Simulation summary

trigonal Cl6KNaPu [P-31c, #163] by r2SCAN+U -> total magnetic moment per atom 0.44 μB per atom
rhombohedral EuLaSe2 [R-3m, #166] by r2SCAN+rVV10 -> total magnetic moment per atom 0.00 μB per atom